Computed values

According to RPBE, NO on an otherwise clean Ta(110) surface (coverage 0.81 per nm², reacted: split into N (on Ta) and O (on Ta), 1 N-O bond opened) (remark: the same calculation in r2SCAN+rVV10 missed its lab check; other products may be lower) has a ΔE_ads, reactive, from the gas phase (exothermic < 0) of -8.36 eV.
At the r²SCAN+rVV10 level, the reaction La-O + H2O → La-OH + H-O of one molecule with one La-O bond in La₂Si₂O₇ with an amorphous structure (TS, one site selected for low ETS: d(La–O) = 2.16 Å, CN(attacked La) = 6 O, CN(leaving O) = 3 La, angles to the bond 127° and 138°) (remark: a learned potential made the glass; the attacked bond doesn't fully break; a higher saddle may lie on the way) shows an imaginary vibrational frequency with the remaining glass atoms frozen of 222 cm^-1, a La–O distance for the scissile bond (attacked to departing atom) of 2.40 Å, a La···O separation of the attacked centre and the guest molecule's O of 2.50 Å, an interatomic distance between the reacting molecule's O and the migrating H of 1.27 Å and a distance between the leaving O and the transferred H of 1.15 Å.
According to HISS, the Hᵢ-Hᵢ complex in α-quartz silica (space group P3₂21) (M_tot = 1 μ_B at q = -1, M_tot = 0 μ_B at q = -2) (remark: one charge is never the lowest (negative U); the pair isn't bound at some charges) has a generalized coordinate change ΔQ, charge states -1/-2 of 4.97 amu^½ Å and a largest atomic displacement between the -1 and -2 charge states of 0.86 Å.
At the HSE06+rVV10 on r²SCAN+rVV10 geometries level, one Nb atom on a free-standing 1H-MoS₂ monolayer with a top-bottom S vacancy pair at the closest possible separation (adatom binding site, substrate supercell of 79 atoms) shows a HOMO energy referenced to vacuum at the atom-bearing face of -5.45 eV and an energy of the lowest unoccupied state referenced to the atom-side vacuum level of -4.32 eV.